DFT results

We ran r²SCAN+rVV10 on ClITl (I4/mmm, no. 139) and found that its hole eff. mass (ab plane) is 1.2 m_0.
When Mg3N4SrTi (I4_1/a, no. 88) is calculated with DFT-r2SCAN, the size of the Ti NMR quadrupolar coupling CQ is 28.7 MHz and the frequency of the uppermost Ti NQR line is 5.87 MHz.
We ran DFT-r2SCAN on IrRh5Zn6 (Cmmm, no. 65) and found that its first-neighbor distance r(Rh–Zn) is 2.58 Å and its first-neighbor distance r(Ir–Zn) is 2.59 Å.
When C22H36N2O8S2 (P-1, no. 2) is calculated with r²SCAN+rVV10, the electron effective mass me* at 3° from a is 2.0 m_0 and the me* at 6° from the (010) plane normal is 9.8 m_0.
When Ba13Mg2 (P-1) is calculated with DFT-r2SCAN, the formation enthalpy is 0.0 eV atom⁻¹.
When GeIn2Na2S6 (Cc, no. 9) is calculated with r²SCAN+rVV10, the number of electrons in occupied 5s states per In atom is 0.9, the normalized first moment of the occupied In 5s projected density of states about the VBM is -5.68 eV, the number of electrons in occupied 5p states per In atom is 1.5, the number of electrons in occupied 4s states per Ge atom is 1.2, the normalized first moment of the occupied Ge 4s projected density of states about the VBM is -9.41 eV and the number of electrons in occupied 4p states per Ge atom is 2.2.
We ran DFT-r2SCAN on CInTi3 (Cmcm, no. 63) and found that its orbital-resolved DOS at EF for Ti 3d (eV⁻¹ per Ti atom) is 1.05, its orbital-resolved DOS at EF for In 5s (eV⁻¹ per In atom) is 0.023, its orbital-resolved DOS at EF for In 5p (eV⁻¹ per In atom) is 0.22 and its orbital-resolved DOS at EF for C 2p (eV⁻¹ per C atom) is 0.055.
We ran DFT-r2SCAN on BiLi4S8Y3 (R-3m, no. 166) and found that its mean atomic volume is 21 A^3/atom.
When GaPO3Se (P1) is calculated with r²SCAN shifted to the HSE06 gap, the direct optical absorption onset E_onset at 1 μm⁻¹ is 4.90 eV, the calculated onset energy in excess of the band gap Eg is 0.61 eV, the direct optical absorption onset E_onset at 10 μm⁻¹ is 6.07 eV, the direct contribution to the absorption coefficient at 589 nm is 0.00 per μm and the photovoltaic efficiency limit of a 0.5 μm film from direct optical transitions is 0.0 %.
We ran DFT-r2SCAN on CuK3O2 (P4_12_12, no. 92) and found that its number of electrons in occupied 3p states per K atom is 5.9, its normalized first moment of the occupied K 3p projected density of states about the VBM is -13.93 eV, its number of electrons in occupied 3d states per Cu atom is 9.5, its normalized first moment of the occupied Cu 3d projected density of states about the VBM is -1.71 eV, its number of electrons in occupied 2p states per O atom is 5.3 and its normalized first moment of the occupied O 2p projected density of states about the VBM is -2.09 eV.
When AcB2O6Tl (C2/c, no. 15) is calculated with DFT-r2SCAN, the hole eff. mass (b direction) is 1.9 m_0, the hole mass 3° off the bc-plane normal is 2.3 m_0 and the hole mass 3° off the c-axis is 18 m_0.
When Al2Se3 (aluminum selenide) (P2_1/c, no. 14) is calculated with r²SCAN+rVV10, the valence-band density-of-states effective mass is 5.6 m_0, the effective density of states in the valence band at 300 K is 3.3e+20 cm^-3 and the E(VB) − E(VB−1) is 0.00 eV.